## monoclinic HfO2 [P2_1/c, #14], La_Hf center, total spin moment of 1 μB in the 0 charge state and 0 μB in the -1 charge state
HSE results
remark: such energies were too low in their lab check
vertical transition energy for radiative electron capture, initial charge state 0: 3.41 eV

## monoclinic ZrO2, Al_Zr center, total spin moment of 2 μB in the +1 charge state and 1 μB in the 0 charge state
HISS results
remark: the same atoms are lower as another defect; such values missed their lab check
vertical transition energy for radiative electron capture, initial charge state +1: 3.69 eV

## wurtzite GaN, Ga_i center, total spin moment of 0 μB in the +3 charge state and 1 μB in the +2 charge state
HISS results
remark: such values missed their lab check
vertical transition energy for radiative electron capture, initial charge state +3: 0.76 eV
vertical absorption energy for exciting an electron from the defect at charge +2 to the conduction band: 2.56 eV
vertical photoluminescence energy for hole capture at charge +2: 1.50 eV
vertical photoionisation energy for hole release from charge state +3: 3.30 eV

## diamond cubic Si [Fd-3m, #227], Ge_Si-H_i associate, spin state with total moment 1 μB for defect charge 0 and 0 μB for defect charge -1, metastable form of the defect at charge 0
HISS results
remark: one charge is never the lowest (negative U); such values missed their lab check
vertical transition energy for radiative electron capture, initial charge state 0: 0.63 eV
vertical absorption energy for exciting an electron from the defect at charge -1 to the conduction band: 0.95 eV
vertical photoluminescence energy for hole capture at charge -1: 0.47 eV
vertical photoionisation energy for hole release from charge state 0: 0.79 eV

## β-Si3N4 [P6_3/m, #176], Bi_Si center, spin state with total moment 1 μB for defect charge 0 and 0 μB for defect charge -1, metastable form of the defect at charge -1
r²SCAN results
remark: one charge is never the lowest (negative U); such energies were too low in their lab check
vertical transition energy for radiative electron capture, initial charge state 0: 2.02 eV
vertical absorption energy for exciting an electron from the defect at charge -1 to the conduction band: 4.56 eV
vertical photoluminescence energy for hole capture at charge -1: 0.43 eV
vertical photoionisation energy for hole release from charge state 0: 2.97 eV

## α-quartz SiO2 [P3221], interstitial Ag, net spin 1 μB at charge +2 and 0 μB at charge +1
HSE results
remark: such energies were too low in their lab check
vertical transition energy for radiative electron capture, initial charge state +2: 6.47 eV
vertical photoionisation energy for hole release from charge state +2: 1.35 eV

## 4H-SiC [P63mc], interstitial B, net spin 0 μB at charge +3 and 1 μB at charge +2, in a metastable form at charge +3
HSE results
remark: such energies were too low in their lab check
vertical transition energy for radiative electron capture, initial charge state +3: 1.88 eV
vertical absorption energy for exciting an electron from the defect at charge +2 to the conduction band: 2.88 eV
vertical photoluminescence energy for hole capture at charge +2: 0.26 eV
vertical photoionisation energy for hole release from charge state +3: 1.26 eV